First-principles data

| crystal | space group | system | theory | remark | result |
|---|---|---|---|---|---|
| rhombohedral Ba2ZnSeO6 | R-3m | - | DFT-PBEsol | doubtful | directionally averaged hole effective mass (harmonic mean) 1.968 m0 |
| trigonal PoBiBr | P3m1 | under uniaxial strain of +3% in the [11-20] direction | optB88-vdW | - | directionally averaged hole effective mass (harmonic mean) 0.553 m0; strain energy Es 3.380 meV atom⁻¹; uniaxial stress (+ tensile, − compressive) 0.968 GPa |